Calculated properties

[r2SCAN] GaV12Zn3 [Pmmm]: occupation n_4p per Ga atom = 2.8, occupied Ga 4p band center relative to the Fermi level = -2.97 eV
[r2SCAN] Ag2Mg8Sn [Imm2]: occupation n_4d per Ag atom = 9.9, occupied Ag 4d band center relative to the Fermi level = -5.48 eV, occupation n_5s per Sn atom = 1.8, occupied Sn 5s band center relative to the Fermi level = -7.86 eV, occupation n_5p per Sn atom = 4.4, occupied Sn 5p band center relative to the Fermi level = -2.93 eV
[r2SCAN+rVV10] Ag2Br6HgPb [R3]: occupation n_4d per Ag atom = 9.9, mean energy of the filled silver 4d states measured from the valence band edge = -2.37 eV, occupation n_6s per Pb atom = 2.0, mean energy of the filled lead 6s states measured from the valence band edge = -7.17 eV, occupation n_6p per Pb atom = 1.4, occupation n_5d per Hg atom = 10
[r2SCAN] Ti6WAl5 [Cmmm]: occupation n_3d per Ti atom = 3.0, occupied Ti 3d band center relative to the Fermi level = -1.57 eV, occupation n_5d per W atom = 5.1, occupied W 5d band center relative to the Fermi level = -2.00 eV, occupation n_3p per Al atom = 2.4, occupied Al 3p band center relative to the Fermi level = -2.93 eV
[r2SCAN+rVV10] Bi2Cs2Rb2Zn [R-3m]: occupation n_5p per Cs atom = 6.0, mean energy of the filled cesium 5p states measured from the valence band edge = -9.57 eV, occupation n_4p per Rb atom = 6.0, mean energy of the filled rubidium 4p states measured from the valence band edge = -12.22 eV, occupation n_3d per Zn atom = 10, mean energy of the filled zinc 3d states measured from the valence band edge = -6.91 eV
[r2SCAN] Cu5Ga2Sc [P4/mmm]: occupation n_4p per Ga atom = 3.0, occupied Ga 4p band center relative to the Fermi level = -3.41 eV
[r2SCAN] La2Pt4AuGa3 [P-4m2]: occupation n_5d per Au atom = 9.6, occupied Au 5d band center relative to the Fermi level = -4.79 eV, occupation n_4s per Ga atom = 1.2, occupied Ga 4s band center relative to the Fermi level = -6.82 eV, occupation n_4p per Ga atom = 2.1, occupied Ga 4p band center relative to the Fermi level = -3.46 eV
[r2SCAN+rVV10] Al2GeHgI8 [C2/m]: occupation n_5d per Hg atom = 10, mean energy of the filled mercury 5d states measured from the valence band edge = -4.18 eV, occupation n_3p per Al atom = 1.7, occupation n_4s per Ge atom = 2.0, mean energy of the filled germanium 4s states measured from the valence band edge = -7.14 eV, occupation n_4p per Ge atom = 1.8
[r2SCAN+U+rVV10] Ni(NH2SO3)2·4H2O [P-1]: occupation n_3p per S atom = 1.3, mean energy of the filled sulfur 3p states measured from the valence band edge = -6.77 eV, occupation n_2p per O atom = 4.9, mean energy of the filled oxygen 2p states measured from the valence band edge = -3.61 eV
[r2SCAN] γ-Ga [Cmcm]: occupation n_4s per Ga atom = 1.1, occupied Ga 4s band center relative to the Fermi level = -5.72 eV, occupation n_4p per Ga atom = 1.9, occupied Ga 4p band center relative to the Fermi level = -4.09 eV
[r2SCAN] Cu4Ga8Y [I4/mmm]: occupation n_4d per Y atom = 2.4, occupied Y 4d band center relative to the Fermi level = -2.99 eV, occupation n_3d per Cu atom = 9.7, occupied Cu 3d band center relative to the Fermi level = -4.00 eV, occupation n_4s per Ga atom = 1.1, occupied Ga 4s band center relative to the Fermi level = -6.87 eV
[r2SCAN+U] AsCa2CrO6 [P2_1/m]: occupation n_3d per Cr atom = 4.1, mean energy of the filled chromium 3d states measured from the valence band edge = -2.39 eV, occupation n_4s per As atom = 0.6, mean energy of the filled arsenic 4s states measured from the valence band edge = -10.47 eV, occupation n_4p per As atom = 1.2, mean energy of the filled arsenic 4p states measured from the valence band edge = -6.63 eV
[r2SCAN] Sc6RhSn2 [P-62m]: occupation n_5p per Sn atom = 3.4, occupied Sn 5p band center relative to the Fermi level = -2.52 eV
[r2SCAN] Si3Yb [I4/mmm]: occupation n_5d per Yb atom = 2.3, occupied Yb 5d band center relative to the Fermi level = -4.36 eV, occupation n_4f per Yb atom = 13.7, occupied Yb 4f band center relative to the Fermi level = -0.64 eV, occupation n_3p per Si atom = 2.6, occupied Si 3p band center relative to the Fermi level = -4.09 eV
[r2SCAN] AgCa2Sr [P4/mmm]: occupation n_4d per Ag atom = 9.9, occupied Ag 4d band center relative to the Fermi level = -4.95 eV
[r2SCAN] ordered BaAg2Sn0.5Ge1.5 [P-4m2]: occupation n_5p per Sn atom = 3.0, occupied Sn 5p band center relative to the Fermi level = -2.55 eV, occupation n_4s per Ge atom = 1.7, occupied Ge 4s band center relative to the Fermi level = -8.17 eV, occupation n_4p per Ge atom = 3.4, occupied Ge 4p band center relative to the Fermi level = -2.22 eV
[r2SCAN] Ga2Ni3Y [P6/mmm]: occupation n_4p per Ga atom = 2.5, occupied Ga 4p band center relative to the Fermi level = -3.73 eV
[r2SCAN+rVV10] AsMnRb [P4/nmm]: occupation n_4p per Rb atom = 6.0, mean energy of the filled rubidium 4p states measured from the valence band edge = -12.35 eV, occupation n_3d per Mn atom = 5.5, mean energy of the filled manganese 3d states measured from the valence band edge = -2.93 eV, occupation n_4s per As atom = 1.7, mean energy of the filled arsenic 4s states measured from the valence band edge = -10.29 eV
[r2SCAN] CHo2N2O2 [P-3m1]: occupation n_2p per N atom = 3.9, mean energy of the filled nitrogen 2p states measured from the valence band edge = -2.96 eV
[r2SCAN] RbScAs2O7 [P21/c]: occupation n_4p per Rb atom = 6.0, mean energy of the filled rubidium 4p states measured from the valence band edge = -8.19 eV, occupation n_3d per Sc atom = 1.1, mean energy of the filled scandium 3d states measured from the valence band edge = -2.71 eV, occupation n_4s per As atom = 0.5, mean energy of the filled arsenic 4s states measured from the valence band edge = -8.23 eV
[r2SCAN+rVV10] O2SSb2 [P2_1/m]: occupation n_5s per Sb atom = 1.6, mean energy of the filled antimony 5s states measured from the valence band edge = -6.84 eV, occupation n_5p per Sb atom = 1.8, mean energy of the filled antimony 5p states measured from the valence band edge = -3.27 eV, occupation n_2p per O atom = 5.0, mean energy of the filled oxygen 2p states measured from the valence band edge = -3.33 eV
[r2SCAN] HHoSe [P-6m2]: occupation n_5d per Ho atom = 2.0, occupation n_1s per H atom = 1.2, mean energy of the filled hydrogen 1s states measured from the valence band edge = -3.42 eV, occupation n_4p per Se atom = 4.6, mean energy of the filled selenium 4p states measured from the valence band edge = -2.63 eV
[r2SCAN] CdF6K2Pd [Fm-3m]: occupation n_3p per K atom = 6.0, mean energy of the filled potassium 3p states measured from the valence band edge = -12.80 eV, occupation n_4d per Cd atom = 9.9, mean energy of the filled cadmium 4d states measured from the valence band edge = -6.92 eV, occupation n_4d per Pd atom = 8.3, mean energy of the filled palladium 4d states measured from the valence band edge = -2.04 eV
[r2SCAN] Ga2MnTi6 [P-62m]: occupation n_4p per Ga atom = 2.7, occupied Ga 4p band center relative to the Fermi level = -2.31 eV